Calculations on vacancy-ordered double perovskite Cs2PbCl6 [Fm-3m] (+2.25% uniaxial strain along [111], other dimensions held) with PBE+D3(BJ) yield an electron effective mass m* of 0.67 m₀. Calculations on Mo4STe7 [Cm] with rev-vdW-DF2 yield an electron effective mass m* of 0.61 m₀. With SCAN, we obtain for Zr3TiO6Se2 [Pm] (remark: doubtful) an electron effective mass m* of 2.87 m₀. With rev-vdW-DF2, we obtain for Ba2ZrSnO6 [Fm-3m] (+3.6% [001]/[110] shear strain) (remark: doubtful) an electron effective mass m* of 0.46 m₀. Calculations on CsLiH4SO5 [Cm] ((001) biaxial strain, ε = +3%) with r²SCAN+rVV10 yield an electron effective mass m* of 0.98 m₀. Calculations on NaLaZr2O6 [Cmmm] with r2SCAN meta-GGA (remark: doubtful) yield an electron effective mass m* of 0.70 m₀. Calculations on Pb4Sn2Bi2O13 [Imm2] with DFT (PBE) yield an electron effective mass m* of 0.62 m₀. Calculations on HfSiC2 [P6_3mc] with DFT (PBEsol) yield an electron effective mass m* of 0.49 m₀. With PBE+D3, we obtain for Zn2GeSiN4 [Pc] ((001) biaxial strain, ε = +1.5%) an electron effective mass m* of 0.25 m₀. With DFT (PBE), we obtain for YScTa2O8 [P2] (remark: doubtful) an electron effective mass m* of 1.82 m₀. With GLLB-SC, we obtain for Zn2SnGeN4 [Pc] an electron effective mass m* of 0.13 m₀. With RPBE, we obtain for HfZrTi2O8 [Pm] (-2% uniaxial strain along [001]) an electron effective mass m* of 0.99 m₀. Calculations on GaSc2BN4 [Pm] with DFT (PBEsol) yield an electron effective mass m* of 0.79 m₀. Calculations on Sc2Ti2O7 [Fd-3m] with r2SCAN meta-GGA yield an electron effective mass m* of 1.21 m₀. Calculations on Ga5AlP6 [Cm] (+2.25% shear strain between [001] and [010]) with DFT (PBEsol) yield an electron effective mass m* of 0.38 m₀. Calculations on Cd2Be2ZnTe5 [R3m] with DFT (PBEsol) yield an electron effective mass m* of 0.12 m₀.